rev-vdW-DF2 gives the ring opening of adsorbed cyclo[C(CH$_3$)N(CH$_3$)SiHN(CH$_3$)] to SiHN(C(CH$_3$)(NCH$_3$))(CH$_3$)* on Ni(111) (remark: a lower path, on which other bonds change too, may exist) a N-Si distance in the transition state (breaking bond) of 2.13 Å, a magnitude of the transition state's imaginary frequency (rigid slab) of 174 cm-1, a net Bader charge on the adsorbate in the transition state of 0.17 e and a zero-point correction to the forward barrier of -0.02 eV.

rev-vdW-DF2 predicts that SiH$_3$N(CH$_3$)$_2$* → N(CH$_3$)$_2$* + SiH$_3$* on tetragonal WSi$_2$(112) (Si-terminated) with 8.0 Cl/nm² preadsorbed (lateral cell area: 1.24 nm²) (remark: the layer has a lower arrangement that the search missed; the surface itself rearranges; the layer rearranges into a lower form than its reference; may include a further rebuilding of the surface) has a N-Si distance in the transition state (breaking bond) of 2.75 Å, a magnitude of the transition state's imaginary frequency (rigid slab) of 79 cm-1, a net Bader charge on the adsorbate in the transition state of -0.38 e and a zero-point correction to the forward barrier of 0.05 eV.